| compound | space group | system | theory | remark | result |
|---|---|---|---|---|---|
| OsAl | #221 | unsupported (111) film with a thickness of 1.12 nm, made, 13 atomic planes, top and bottom surfaces terminated by aluminum | PBEsol on rescaled r2SCAN geometries | not checked against measurements | formation energy per atom relative to the bulk compound at 0 K (chemical potential of excess atoms taken from aluminum metal) 0.337 eV per atom; nominal-area surface energy γ (0 K, excess atoms at the chemical potential of bulk Al metal) 2.26 J/m2 |
| HfN (hafnium nitride) | #225 | unsupported (111) film with a thickness of 2.99 nm, made, 23 atomic planes, top and bottom surfaces terminated by hafnium | RPBE on rescaled r2SCAN geometries | not checked against measurements | formation energy per atom relative to the bulk compound at 0 K (chemical potential of excess atoms taken from hafnium metal) 0.087 eV per atom; nominal-area surface energy γ (0 K, excess atoms at the chemical potential of bulk Hf metal) 1.78 J/m2 |
| Os2Al3 | I4/mmm | free-standing 1.88 nm thick (101) film, 31 atomic layers, both faces Al-terminated and cut 0.59 Å above the next Al layer | RPBE on rescaled r2SCAN geometries | not checked against measurements | formation energy per atom relative to the bulk compound at 0 K (chemical potential of excess atoms taken from aluminum metal) 0.146 eV per atom; nominal-area surface energy γ (0 K, excess atoms at the chemical potential of bulk Al metal) 1.57 J/m2 |
| Pt2Al3 | #164 | unsupported (10-10) film with a thickness of 0.8 nm, made, 7 atomic planes, top and bottom surfaces terminated by aluminum | RPBE on rescaled r2SCAN geometries | not checked against measurements | formation energy per atom relative to the bulk compound at 0 K (chemical potential of excess atoms taken from aluminum metal) 0.293 eV per atom; nominal-area surface energy γ (0 K, excess atoms at the chemical potential of bulk Al metal) 1.15 J/m2 |
| Al3Hf | #139 | unsupported (001) film with a thickness of 2.88 nm, made, D0₂₂ phase, N = 13 layers, double-sided Al termination | RPBE on rescaled r2SCAN geometries | not checked against measurements | formation energy per atom relative to the bulk compound at 0 K (chemical potential of excess atoms taken from aluminum metal) 0.088 eV per atom; nominal-area surface energy γ (0 K, excess atoms at the chemical potential of bulk Al metal) 1.17 J/m2 |
| Cu2Al3 | #164 | unsupported (11-20) film with a thickness of 1.23 nm, made, 6-layer slab | PBEsol on rescaled r2SCAN geometries | not checked against measurements | energy per atom relative to the bulk crystal at 0 K 0.162 eV per atom; excess energy normalized by the nominal surface area at 0 K 1.10 J/m2 |
| TaSi2 (tantalum disilicide) | #180 | freestanding nanowire (growth direction [0001], diameter 0.47 nm), 8 atoms/cell, cell formula Ta3Si5 | r²SCAN | not checked against measurements | formation energy per atom relative to the bulk compound at 0 K (chemical potential of excess atoms taken from tantalum metal) 1.760 eV per atom; nominal-area surface energy γ (0 K, excess atoms at the chemical potential of bulk Ta metal) 2.31 J/m2 |
| Ti (titanium) | #194 | unsupported (0001) film with a thickness of 0.23 nm, made, 1 monolayer | PBEsol on rescaled r2SCAN geometries | not checked against measurements | energy per atom relative to the bulk crystal at 0 K 2.191 eV per atom; excess energy normalized by the nominal surface area at 0 K 2.41 J/m2 |
| Ni2Al3 | #164 | unsupported (11-20) film with a thickness of 1.2 nm, made, 6-layer slab | RPBE on rescaled r2SCAN geometries | not checked against measurements | energy per atom relative to the bulk crystal at 0 K 0.221 eV per atom; excess energy normalized by the nominal surface area at 0 K 1.52 J/m2 |
| TaN (tantalum nitride) | #225 | freestanding nanowire (growth direction [110], diameter 0.42 nm), 4 atoms/cell, cell formula Ta2N2 | PBEsol on rescaled r2SCAN geometries | not checked against measurements | energy per atom relative to the bulk crystal at 0 K 1.825 eV per atom; excess energy normalized by the nominal surface area at 0 K 2.90 J/m2 |
| Ru2Al3 | #139 | unsupported (110) film with a thickness of 1.09 nm, made, 5-layer slab | RPBE on rescaled r2SCAN geometries | not checked against measurements | energy per atom relative to the bulk crystal at 0 K 0.295 eV per atom; excess energy normalized by the nominal surface area at 0 K 1.86 J/m2 |
| Ni (nickel) | #225 | freestanding nanowire (growth direction [111], diameter 0.47 nm), 10 atoms per period | RPBE on rescaled PBEsol geometries | not checked against measurements | energy per atom relative to the bulk crystal at 0 K 1.214 eV per atom; excess energy normalized by the nominal surface area at 0 K 2.09 J/m2 |
| Ni2Si (dinickel silicide) | #62 | freestanding nanowire (growth direction [100], diameter 0.64 nm), 15 atoms/cell, cell formula Ni10Si5 | r²SCAN | not checked against measurements; partly reconstructed from the ideal cut; magnetic here, unlike the bulk, perhaps spuriously | energy per atom relative to the bulk crystal at 0 K 1.044 eV per atom; excess energy normalized by the nominal surface area at 0 K 2.52 J/m2 |
| PtAl | #198 | unsupported (100) film with a thickness of 3.9 nm, made, thickness 32 atomic layers, two mixed Al/Pt surfaces, each cut 0.92 Å above the underlying Al/Pt layer | PBEsol on rescaled r2SCAN geometries | not checked against measurements | energy per atom relative to the bulk crystal at 0 K 0.076 eV per atom; excess energy normalized by the nominal surface area at 0 K 1.64 J/m2 |
| Co (cobalt) | #225 | unsupported (110) film with a thickness of 1.1 nm, made, 9-layer slab | GGA-PBEsol | not checked against measurements | energy per atom relative to the bulk crystal at 0 K 0.340 eV per atom; excess energy normalized by the nominal surface area at 0 K 2.89 J/m2 |
| ZrSi2 (zirconium disilicide) | #63 | unsupported (110) film with a thickness of 0.84 nm, made, atomic layers: 14, termination: Si on both faces, as-cut spacing to next Si layer: 0.37 Å | PBEsol on rescaled r2SCAN geometries | not checked against measurements | per-atom excess energy E_exc vs. bulk (0 K, extra atoms vs. diamond Si) 0.448 eV per atom; E_excess/A_nominal at 0 K (surplus atoms vs. diamond Si) 1.82 J/m2 |
| Al3Ir | #194 | unsupported (11-20) film with a thickness of 0.85 nm, made, 4-layer slab | PBEsol on rescaled r2SCAN geometries | not checked against measurements | energy per atom relative to the bulk crystal at 0 K 0.322 eV per atom; excess energy normalized by the nominal surface area at 0 K 1.44 J/m2 |
| Pt2Si (diplatinum silicide) | #139 | unsupported (112) film with a thickness of 0.2 nm, made, 1 monolayer | PBEsol on rescaled r2SCAN geometries | not checked against measurements | energy per atom relative to the bulk crystal at 0 K 1.716 eV per atom; excess energy normalized by the nominal surface area at 0 K 1.82 J/m2 |
| Re (rhenium) | #194 | unsupported (10-10) film with a thickness of 0.48 nm, made, slab of 4 atomic layers cleaved to leave Re 0.80 Å above the underlying plane on each face | PBEsol on rescaled r2SCAN geometries | not checked against measurements | energy per atom relative to the bulk crystal at 0 K 1.239 eV per atom; excess energy normalized by the nominal surface area at 0 K 3.25 J/m2 |
| Ta2Si | I4/mcm | free-standing 0.64 nm diameter [001] nanowire, 10 atoms per repeat, as Ta6Si4 | PBEsol on rescaled r2SCAN geometries | not checked against measurements | per-atom excess energy E_exc vs. bulk (0 K, extra atoms vs. diamond Si) 1.749 eV per atom; E_excess/A_nominal at 0 K (surplus atoms vs. diamond Si) 2.80 J/m2 |
| TaAs (tantalum arsenide) | #109 | unsupported (001) film with a thickness of 4.1 nm, made, 28 atomic planes, top and bottom surfaces differ, upper one terminated by Ta | PBEsol on rescaled r2SCAN geometries | not checked against measurements; the relaxation wasn't fully converged | energy per atom relative to the bulk crystal at 0 K 0.125 eV per atom; excess energy normalized by the nominal surface area at 0 K 2.39 J/m2 |